DFT results

free-standing HfO$_2$ slab (parent phase: antipolar orthorhombic Pbca, orientation: (211), cation layers: 5), hkl for a 10.0 × 5.2 × 5.0 Å cell, adsorbate-free, in-plane cell optimized, areas quoted as cleaved; PBEsol on r²SCAN+rVV10 geometries (remark: not checked against measurements); γ$_{surf}$ (mean of both faces): 1.25 J m⁻²; relative energy ΔE referenced to monoclinic P21/c bulk: 391.9 meV per cation; energy of the parent bulk crystal relative to the bulk monoclinic (P21/c) phase: 42.3 meV per cation; magnitude of the vacuum potential step across the slab: 0.00 eV
vacuum-separated ZrO$_2$ (001) slab containing 6 cation planes and constructed from the tetragonal structure (space group P42/nmc), Miller indices based on a 3.6 × 3.6 × 5.2 Å unit cell, each surface carrying 2 extra O in peroxide form per 26 Å² cell; one-shot HSE06 on r²SCAN+rVV10 orbitals and geometries (remark: not checked against measurements); γ$_{surf}$ (mean of both faces, relative to the crystal and free O2 at 0 K): 1.99 J m⁻²; E$_{rel}$ w.r.t. monoclinic P21/c bulk and O$_2$(g) at 0 K: 632.7 meV per cation; energy of the parent bulk crystal relative to the bulk monoclinic (P21/c) phase: 96.6 meV per cation; E$_{ads}$ per O bound as peroxide (vs. bare film + O$_2$, negative if favorable): 0.585 eV; ionisation energy minus that of the adsorbate-free film (taken from the bulk valence band edge, mean of both sides): 0.22 eV
vacuum-separated Hf$_{0.5}$Zr$_{0.5}$O$_2$ (110) slab containing 8 cation planes and constructed from the tetragonal structure (space group P42/nmc), indexed on a 3.6 × 3.6 × 5.2 Å cell, Hf and Zr in alternate planes, in-plane lattice relaxed, with areas as cut, bare; LDA on r²SCAN+rVV10 geometries (remark: not checked against measurements); γ$_{surf}$ (mean of both faces): 1.90 J m⁻²; relative energy ΔE referenced to monoclinic P21/c bulk: 473.7 meV per cation; energy of the parent bulk crystal relative to the bulk monoclinic (P21/c) phase: 84.7 meV per cation; magnitude of the vacuum potential step across the slab: 0.01 eV